DFT results

paraelectric LiNbO₃, -0.5% biaxial strain in the (11-20) plane; DFT (PBEsol); theoretical smallest direct gap: 2.644 eV [measured: unstrained LiNbO3 (R3c): smallest direct gap 4.0 eV (single crystal, 298 K, direct transition)]
Cs4 Ni1 Pd1 Sb4 [C2/m]; WC; theoretical smallest direct gap: 0.424 eV
Au5 Cu3 Sn8 [C2/m], +1.5% biaxial strain in the (001) plane, other dimensions held; DFT (r2SCAN); density of states within about 0.4 eV of the Fermi level: 0.343 states/eV per atom; energy relative to the unstrained cell: 5.678 meV/atom; mean in-plane stress, positive in tension: 2.692 GPa
ZrSi3O8 [P3], at 1.5 GPa; rSCAN; theoretical smallest direct gap: 5.741 eV
wurtzite BeTe [P63mc], -0.75% biaxial strain in the (0001) plane; DFT (r2SCAN); theoretical smallest direct gap: 3.370 eV [measured: unstrained BeTe (F-43m): smallest direct gap 4.1 eV (298 K)]
S2 Se2 Sn1 Zr1 [P3m1]; PBE+D3(BJ); bulk modulus: 35 GPa
C4 Si3 Sn1 [P4̄3m], -0.5% uniaxial strain along [111]; GW (G0W0 from PBE); theoretical band gap: 2.44 eV
Ge2 S1 Se3 Sn2, sheet, +0.5% biaxial strain in its plane; HSEsol; theoretical smallest direct gap: 1.575 eV
Mn3Al [I4/mmm]; revPBE; volume: 13.1 Å³/atom
Hf1 O8 Si2 Sn1 [Pmmm]; DFT (PBEsol); volume: 10.2 Å³/atom
CsCl-type CaTl [Pm3̄m], +3.38% shear strain between [001] and [110]; PBE+D3(BJ) (remark: without LO-TO splitting); highest zone-center phonon: 149 cm-1
Al1 Li2 Pd1 [F4̄3m]; vdW-DF2 (remark: without LO-TO splitting); highest zone-center phonon: 399 cm-1
Au1 F4 Ga1 [Cmmm]; PBE+D3(BJ) (remark: doubtful: the gap is so narrow that the bands may be inverted); electron effective mass: 0.62 m_e
B1 ZnO, -3% biaxial strain in the (110) plane; GW (G0W0 from PBE); theoretical band gap: 1.93 eV [measured: unstrained ZnO (P63mc): band gap 3.2 eV (bulk)]
Co1 Ru1 Si4 [I4₁/amd]; MACE-MPA-0 (machine-learned potential) (remark: without LO-TO splitting); highest zone-center phonon: 383 cm-1
Fe1 Ni1 Pt1 [I4mm]; PET-OMat-S (machine-learned potential); volume: 13.0 Å³/atom
Ba2 Nd1 O6 Sb1 [R3̄], -1.2% uniaxial strain along [0001]; DFT (PBEsol); magnetic moment: 0.30 μB/atom
KLaTi2O6 [P4/mmm], +2.4% biaxial strain in the (001) plane; DFT (PBEsol); lattice constant a: 3.980 Å; lattice constant c: 7.688 Å; density: 5.042 g/cm³; mean distance to the nearest neighbour: 2.110 Å; shortest distance from K to its first shell of neighbours: 2.814 Å; longest distance from K to its first shell of neighbours: 2.892 Å
Bi2Te2Se, sheet, +0.8% biaxial strain in its plane; DFT (PBEsol); mean distance to the nearest neighbour: 3.044 Å; height between the outermost atoms: 7.144 Å; shortest distance from Se to its first shell of neighbours: 3.078 Å; longest distance from Se to its first shell of neighbours: 3.078 Å
Mn2GaAlPb2 [P4mm], on the lattice of Mn2GaAlSn2; DFT (LDA) (remark: doubtful: the result may owe much to the strain of another method's geometry); density of states within about 0.2 eV of the Fermi level: 0.643 states/eV per atom; spin polarisation near the Fermi level: -25.86 %; largest spin moment on one atom: 3.165 μB
Cd1 Se1 Te1 Zn1 [R3m]; optB88-vdW; theoretical band gap: 0.53 eV
LiZnSb [P4/nmm]; PET-OMAD-S (machine-learned potential); formation energy: -0.32 eV/atom
B2 MgAg [Pm-3m]; vdW-DF-C09 (remark: without LO-TO splitting); highest zone-center phonon: 232 cm-1
In3BAs3Bi [Amm2]; DFT (PBEsol); density of states within about 0.2 eV of the Fermi level: 0.316 states/eV per atom
Mn1 Ni1 [R3̄m]; DFT (LDA) (remark: doubtful); density of states within about 0.2 eV of the Fermi level: 1.613 states/eV per atom; mean Fermi velocity: 2.860 10⁵ m/s
Li4NbO4 [I4/m], +1.5% biaxial strain in the (001) plane; DFT (PBEsol); strain normal to the (001) plane: -1.224 %
Mg2Zn3O5 [Imm2], -1% uniaxial strain along [100]; DFT (PBEsol); longest distance from O to its first shell of neighbours: 1.982 Å; mean transverse strain: 0.355 %
N2 Zr3 [R3̄c], -1.5% biaxial strain in the (10-10) plane; DFT (PBE); density of states within about 0.2 eV of the Fermi level: 0.404 states/eV per atom
Ge2 Hf1 O8 Ti1 [I4̄], on the lattice of HfZrGe2O8; DFT (PBEsol) (remark: doubtful); electron effective mass: 5.83 m_e
Nb1 O8 Ta1 Ti2 [C2/m]; MACE-MPA-0 (machine-learned potential); lowest optical phonon at the zone centre (negative if imaginary): -55.43 cm⁻¹
In1 Li1 Se2 [R3̄m]; PET-OMat-S (machine-learned potential); volume: 22.2 Å³/atom
O6 Pb2 Ti1 Zr1 [Pmm2], +0.75% uniaxial strain along [100]; DFT (PBEsol); volume: 13.6 Å³/atom